Computed values

We ran harmonic transition-state theory on RPBE//rev-vdW-DF2 on the reaction RuCp2* → Ru(cyclo[CCHCHCHCH])(Cp)* + H* on Ru(0001) precovered with 1.9 (Cp) per nm² (1.59 nm² surface supercell) (remark: any barrier to entering the layer is left out; may be too fast, as any rise to the separated fragments isn't counted) and found that its log₁₀ of the reaction probability per gas-surface collision at 300 °C, without blocking by the layer is -13.6.
We ran harmonic transition-state theory on RPBE//rev-vdW-DF2 on the reaction Ir(EtCp)(cod)* → Ir(cyclo[CCH2CH2CHCHCH2CH2CH])(EtCp)* + H* on Ir(111) precovered with 3.7 NH per nm² (1.61 nm² cell, cod: 1,5-cyclooctadiene) (remark: the search may have missed a lower arrangement of the layer; any barrier to entering the layer is left out; may be too fast, as any rise to the separated fragments isn't counted) and found that its log₁₀ of the reaction probability per gas-surface collision at 300 °C, without blocking by the layer is -19.4.
We ran harmonic transition-state theory on r2SCAN+rVV10//rev-vdW-DF2 on the surface reaction SiH4_ads → SiH3_ads + H_ads on Rh(111) with 4.0 × 10¹⁴ cm⁻² of preadsorbed Cl (1.01 nm² surface supercell) (remark: the same calculation in rev-vdW-DF2 missed its lab check on clean surfaces' barriers; any barrier to entering the layer is left out; no saddle was found on the path; the slab's lower magnetic state isn't used; further bonds break past the saddle) and found that its log₁₀ of the reaction probability per gas-surface collision at 300 °C, without blocking by the layer is 0.0.
When the dissociation of adsorbed N2H4 into adsorbed NH2NH and H on NH-precovered Mo(110) (7.1 NH per nm²) (1.12 nm² surface supercell) is calculated with harmonic transition-state theory on r2SCAN+rVV10//rev-vdW-DF2 (remark: the same calculation in rev-vdW-DF2 missed its lab check on clean surfaces' barriers; the layer has a lower arrangement that the search missed; the layer rearranges into a higher form than its reference, and a lower one may exist; the search may have missed a lower arrangement of the layer; any barrier to entering the layer is left out), the log₁₀ of the reaction probability per gas-surface collision at 300 °C, without blocking by the layer is 0.0.
When Al(C2H5)3* → Al(C2H5)2* + C2H5* on O-precovered, Al-terminated RuAl(100) (15.8 O/nm²) (1.07 nm² surface supercell) is calculated with harmonic transition-state theory on optB88-vdW//rev-vdW-DF2 (remark: the same calculation in rev-vdW-DF2 missed its lab check on clean surfaces' barriers; the surface itself rearranges; may include a further rebuilding of the surface; may be too fast, as any rise to the separated fragments isn't counted), the log₁₀ of the reaction probability per gas-surface collision at 300 °C, without blocking by the layer is 0.0.
We ran harmonic transition-state theory on optB88-vdW//rev-vdW-DF2 on the reaction Al(Cp)* → Al* + (Cp)* on Al-terminated θ-CuAl2(001) precovered with 10.9 Al per nm² (1.46 nm² surface supercell) (remark: the same calculation in rev-vdW-DF2 missed its lab check on clean surfaces' barriers) and found that its reactive sticking coefficient at 300 °C (log10) is 0.0.
When the reaction HCl* → Cl* + H* on Si-terminated tetragonal MoSi2(112) precovered with 3.2 Cl per nm² (1.24 nm² surface supercell) is calculated with harmonic transition-state theory on rev-vdW-DF2 (remark: this method missed its lab check on clean surfaces' barriers; any barrier to entering the layer is left out), the log₁₀ of the reaction probability per gas-surface collision at 300 °C, without blocking by the layer is -1.5.